DFT results

- amorphous Ta13.4Zr11.8Ti5.9O68.9: r²SCAN+rVV10 (remark: a learned potential made the glass) density 6.494 g/cm³, Young's modulus 105.975 GPa, mean coordination of the cations 6.058, mean bond length 2.035 Å, formation energy -3.301 eV/atom
- amorphous Hf14.2Ti12.2Y8.3O65.3: r²SCAN with HSE06's shift (remark: a learned potential made the glass) theoretical Tauc gap 4.267 eV, refractive index at 633 nm 2.163
- amorphous Hf54Zr27Y10Si9 oxide: r²SCAN+rVV10 (remark: a learned potential made the glass) harmonic heat capacity (500 K) 0.399 J/(g K), harmonic heat capacity (600 K) 0.413 J/(g K)
- amorphous phosphorus-tellurium-sulfur (15 at.% P, 50 at.% Te and 35 at.% S): r²SCAN+rVV10 (remark: a learned potential made the glass; its conductivities tend to be high) Cahill-Pohl minimum thermal conductivity at 300 K 0.27 W/(m K), Cahill-Pohl minimum thermal conductivity at high temperature 0.27 W/(m K), longitudinal speed of sound 2.35 km/s, transverse speed of sound 1.24 km/s
- amorphous ITO (In:Sn = 50:50): r²SCAN+rVV10 (remark: a learned potential made the glass) mean Born charge (In) 3.35 e, mean Born charge (O) -2.12 e, mean Born charge (Sn) 4.08 e
- amorphous Al23.5Nb9.6Hf2.5O64.3: r²SCAN+rVV10 (remark: a learned potential made the glass) electronic dielectric constant 3.69, static dielectric constant 15.3
- amorphous Al28.3Si7.1Ca3.9O60.6: r²SCAN+rVV10 (remark: a learned potential made the glass; this method failed its lab check; its conductivities tend to be low) Allen-Feldman thermal conductivity (100 K) 0.511 W/(m K), Allen-Feldman thermal conductivity (150 K) 0.779 W/(m K), Allen-Feldman thermal conductivity (200 K) 0.979 W/(m K), Allen-Feldman thermal conductivity (250 K) 1.13 W/(m K), Allen-Feldman thermal conductivity (400 K) 1.37 W/(m K), Allen-Feldman thermal conductivity (500 K) 1.45 W/(m K)
- amorphous Zn17.2Sn8.6Ge6.3W5.2O62.7: r²SCAN+rVV10 (remark: a learned potential made the glass) electronic dielectric constant 3.88, static dielectric constant 13.0
- amorphous arsenic-tellurium-selenium (5 at.% As, 28 at.% Te and 67 at.% Se): r²SCAN+rVV10 (remark: a learned potential made the glass; this method failed its lab check; its conductivities tend to be low) Allen-Feldman thermal conductivity (100 K) 0.127 W/(m K), Allen-Feldman thermal conductivity (150 K) 0.132 W/(m K), Allen-Feldman thermal conductivity (200 K) 0.133 W/(m K), Allen-Feldman thermal conductivity (250 K) 0.134 W/(m K), Allen-Feldman thermal conductivity (400 K) 0.135 W/(m K), Allen-Feldman thermal conductivity (500 K) 0.135 W/(m K)
- amorphous Si15As6Se79: r²SCAN+rVV10 (remark: a learned potential made the glass) electronic dielectric constant 6.02, static dielectric constant 7.50
- amorphous ZrO2, O vacancy, site mean, εF = ε_VBM, chemical potential taken from the total energy of the O2 molecule: HSE (remark: this method failed its lab check; a learned potential made the glass) formation energy (charge +2) -2.85 eV, formation energy (charge +1) 1.40 eV, formation energy (charge 0) 5.76 eV, formation energy (charge -1) 10.39 eV
- amorphous (Ti0.59Hf0.41)O2: r²SCAN (remark: a learned potential made the glass) static dielectric constant 23.851
- amorphous Sn22.1In9.6Al3.9O64.4: r²SCAN+rVV10 (remark: a learned potential made the glass) density 6.36 g/cm³
- amorphous Ti89Nb11 oxide: r²SCAN+rVV10 (remark: a learned potential made the glass) Cahill-Pohl minimum thermal conductivity at 300 K 1.1 W/(m K), Cahill-Pohl minimum thermal conductivity at high temperature 1.3 W/(m K), longitudinal speed of sound 6.03 km/s, transverse speed of sound 3.19 km/s
- amorphous La2O3, Ni atom occupying a La site, averaged over sites: HSE (remark: this method failed its lab check; a learned potential made the glass) effective correlation energy U (charge -1) 1.91 eV
- amorphous Sc2O3, F atom occupying an O site, arithmetic mean over sites, Fermi level at EV, with respect to molecular F2 and molecular O2: HSE (remark: this method failed its lab check; a learned potential made the glass; the carrier often lies away from the defect) formation energy (charge 0) 1.11 eV, formation energy (charge -1) 6.00 eV
- amorphous B16.5Al11.7P8.4O63.4: r²SCAN+rVV10 (remark: a learned potential made the glass) harmonic heat capacity (500 K) 1.06 J/(g K), harmonic heat capacity (600 K) 1.14 J/(g K)
- amorphous indium-antimony-selenium (17 at.% In, 35 at.% Sb and 48 at.% Se): r²SCAN+rVV10 (remark: a learned potential made the glass) density 5.582 g/cm³, Young's modulus 27.685 GPa, mean coordination 3.112, mean bond length 2.728 Å, formation energy -0.263 eV/atom
- amorphous germanium-arsenic-tellurium-selenium (15 at.% Ge, 21 at.% As, 49 at.% Te and 15 at.% Se): r²SCAN+rVV10 (remark: a learned potential made the glass) harmonic heat capacity (500 K) 0.244 J/(g K), harmonic heat capacity (600 K) 0.245 J/(g K)
- amorphous Hf21.5Ta10.1O68.4: r²SCAN+rVV10 (remark: a learned potential made the glass; this method failed its lab check; its conductivities tend to be low) Allen-Feldman thermal conductivity (600 K) 0.960 W/(m K)
- amorphous Si:H (42 at.% H, density 1.839 g/cm³): r²SCAN+rVV10 (remark: a learned potential made the glass) mean Born charge (H) -0.55 e, mean Born charge (Si) 0.40 e
- amorphous germanium-antimony-selenium (10 at.% Ge, 11 at.% Sb and 79 at.% Se): r²SCAN+rVV10 (remark: a learned potential made the glass; its conductivities tend to be high) Cahill-Pohl minimum thermal conductivity at 300 K 0.24 W/(m K), Cahill-Pohl minimum thermal conductivity at high temperature 0.24 W/(m K), longitudinal speed of sound 2.07 km/s, transverse speed of sound 1.09 km/s
- amorphous silicon-carbon-oxygen-hydrogen (28 at.% Si, 57 at.% C, 10 at.% O and 5 at.% H, density 2.458 g/cm³): r²SCAN+rVV10 (remark: a learned potential made the glass) Young's modulus 184.749 GPa, mean coordination 3.366, mean bond length 1.734 Å, formation energy -0.036 eV/atom, pressure -0.391 GPa
- amorphous Al2HfO5, Mg atom occupying a Hf site, averaged over sites: HSE (remark: this method failed its lab check; a learned potential made the glass) transition level above valence band (0/-1) 1.90 eV, transition level below conduction band (0/-1) 3.83 eV, transition level above valence band (-1/-2) 1.50 eV, transition level below conduction band (-1/-2) 4.23 eV, transition level above valence band (0/-2) 1.70 eV, transition level below conduction band (0/-2) 4.03 eV
- amorphous Si13.8B13Al10.4O62.8: r²SCAN+rVV10 (remark: a learned potential made the glass) harmonic heat capacity (100 K) 0.288 J/(g K), harmonic heat capacity (150 K) 0.445 J/(g K), harmonic heat capacity (200 K) 0.580 J/(g K), harmonic heat capacity (250 K) 0.696 J/(g K), harmonic heat capacity (300 K) 0.795 J/(g K), harmonic heat capacity (400 K) 0.947 J/(g K)
- amorphous Nb20.4Ti9.6O70.1: r²SCAN+rVV10 (remark: a learned potential made the glass) harmonic heat capacity (500 K) 0.632 J/(g K), harmonic heat capacity (600 K) 0.656 J/(g K)
- amorphous Ta71Al17Y12 oxide: r²SCAN+rVV10 (remark: a learned potential made the glass) Cahill-Pohl minimum thermal conductivity at 300 K 0.78 W/(m K), Cahill-Pohl minimum thermal conductivity at high temperature 0.84 W/(m K), longitudinal speed of sound 4.16 km/s, transverse speed of sound 2.26 km/s
- amorphous Si20B10K10O60: r²SCAN+rVV10 (remark: a learned potential made the glass) electronic dielectric constant 2.19, static dielectric constant 5.27
- amorphous germanium-antimony-selenium-sulfur (41 at.% Ge, 7 at.% Sb, 28 at.% Se and 24 at.% S): r²SCAN+rVV10 (remark: a learned potential made the glass) density 4.28 g/cm³
- amorphous germanium-antimony-tellurium-selenium (39 at.% Ge, 28 at.% Sb, 13 at.% Te and 20 at.% Se): r²SCAN+rVV10 (remark: a learned potential made the glass) harmonic heat capacity (100 K) 0.194 J/(g K), harmonic heat capacity (150 K) 0.226 J/(g K), harmonic heat capacity (200 K) 0.240 J/(g K), harmonic heat capacity (250 K) 0.248 J/(g K), harmonic heat capacity (300 K) 0.252 J/(g K), harmonic heat capacity (400 K) 0.257 J/(g K)
- amorphous Al26Si13.2B2.1O39.4N19.4: r²SCAN+rVV10 (remark: a learned potential made the glass) electronic dielectric constant 3.14, static dielectric constant 8.34
- amorphous germanium-tellurium-selenium (35 at.% Ge, 31 at.% Te and 34 at.% Se): r²SCAN+rVV10 (remark: a learned potential made the glass) density 4.901 g/cm³, Young's modulus 21.028 GPa, mean coordination 2.693, mean bond length 2.521 Å, formation energy -0.071 eV/atom